Computed values

[DFT-r2SCAN] KAgSiF₆ in No. 216: heat of formation = -2.90 eV/atom
[DFT-PBE] ErCo₆Ni₆B₆ in No. 166: heat of formation = -0.38 eV/atom
[rSCAN] V₆BiSb in No. 187 (remark: doubtful: it includes the strain energy of another functional's geometry): heat of formation = -0.01 eV/atom
[PET-OMat-S (machine-learned potential)] ordered MgS₀.₅Se₀.₅ in No. 216: heat of formation = -1.33 eV/atom
[DFT-r2SCAN] ThIrAl in No. 189: heat of formation = -1.03 eV/atom
[DFT-r2SCAN] caesium lead chloride in No. 140 (remark: doubtful: it includes the strain energy of another functional's geometry): heat of formation = -1.78 eV/atom
[DFT-PBEsol] Mg₂LuB₆ in No. 65: heat of formation = -0.34 eV/atom
[MS2] LaHfNO₂ in No. 51 (remark: doubtful: it includes the strain energy of another functional's geometry): heat of formation = -2.90 eV/atom
[DFT-PBEsol] HfZr₂Ti₂N₅ in No. 166: heat of formation = -1.93 eV/atom
[DFT-PBEsol] Au₃Br₂I in No. 139: heat of formation = 0.08 eV/atom
[DFT-PBE] RuNi₂Si in No. 225: heat of formation = -0.05 eV/atom
[DFT-PBEsol] PdCdIn₈ in No. 21: heat of formation = -0.08 eV/atom
[SevenNet-0 (machine-learned potential)] NaCrTe2 in R-3m: heat of formation = -0.58 eV/atom
[rSCAN] BiAs₃Se₃Te₃, atomically thin sheet: heat of formation = -0.07 eV/atom
[DFT-r2SCAN] ordered Cd₀.₂Zn₀.₈Se in No. 119 (remark: doubtful: it includes the strain energy of another functional's geometry): heat of formation = -0.81 eV/atom
[PET-OMat-S (machine-learned potential)] ordered MoSe₀.₅S₁.₅, atomically thin sheet: heat of formation = -0.85 eV/atom
[MS2] InPbTe in No. 166 (remark: doubtful: it includes the strain energy of another functional's geometry): heat of formation = -0.04 eV/atom
[DFT (LDA)] SrAl2TiO6 in P4/mmm (remark: doubtful: it includes the strain energy of another functional's geometry): heat of formation = -3.12 eV/atom
[DFT (LDA)] indium mononitride in No. 216: heat of formation = -0.20 eV/atom; vs measured: InN (P63mc): formation enthalpy -4.8 kcal/mol, or -0.104 eV/atom (298 K)
[DFT (LDA)] magnesium germanium nitride in No. 156: heat of formation = -0.64 eV/atom
[WC] HfMoN₂ in No. 12 (remark: doubtful: it includes the strain energy of another functional's geometry): heat of formation = -1.17 eV/atom
[DFT-PBE] dicobalt germanide in No. 62 (remark: doubtful): heat of formation = -0.10 eV/atom
[PET-OMat-S (machine-learned potential)] W2S3Se in P3m1 (remark: doubtful: it includes the strain energy of another functional's geometry): heat of formation = -0.46 eV/atom
[PET-MAD-S 1.6 (machine-learned potential)] InAlPSb in No. 25: heat of formation = -0.32 eV/atom